Compound	Symmetry	System	Method	μh (AMSET, 600 K, second-best axis) [cm² V⁻¹ s⁻¹]	Polar optical phonon (POP) fraction of intrinsic hole scattering at 600 K [%]	Fröhlich scattering rate for holes in the pristine material at 600 K [per ps]	AMSET electrical conductivity at 600 K for a hole concentration of 10¹⁹ cm⁻³ [S/cm]	Seebeck coefficient calculated with AMSET at 600 K and a hole concentration of 10¹⁹ cm⁻³ [μV K⁻¹]
ordered GeTe0.5Se0.5	R3m	temperature: 600, bands: hse06, carriers: holes, doping: 19	AMSET without the carriers' screening of phonons (r2SCAN's bands fitted to HSE06's, with spin-orbit coupling)	69	79	49.1	93	320